Simulation summary

We ran RPBE//rev-vdW-DF2 on the reaction Si2H6* + Br* → SiH3SiH2* + HBr* on Si/Ti-terminated C54-TiSi2(131) (axes a < b < c) (remark: not checked against measurements; an adsorbate has partly split) and found that its reaction energy at infinite separation of the adsorbed species is 1.56 eV. When the reaction Ru(CH₂CHCH₂)* + O* → Ru(CH₂CHCH)* + OH* on the Ru(0001) surface is calculated with RPBE//rev-vdW-DF2 (remark: this method puts whole depositions too far uphill), the reaction energy at infinite separation of the adsorbed species is 0.93 eV. We ran RPBE//rev-vdW-DF2 on the surface reaction CHNC_ads → CH_ads + CN_ads over Rh(111) (remark: not checked against measurements) and found that its reaction energy at infinite separation of the adsorbed species is -0.70 eV. When the reaction O-H* + B2H6 → O-B2H5* + H2 on amorphous Al₂O₃ with 7.2×10¹⁴ OH/cm² (A = 1.11 nm² per cell) is calculated with HSE06-D3(BJ)//r2SCAN+rVV10 (remark: not checked against measurements; one patch of a glass that a learned potential made; the slab has a lower form), the overall reaction energy, separated reactants to separated products (annealed surface) is -0.75 eV.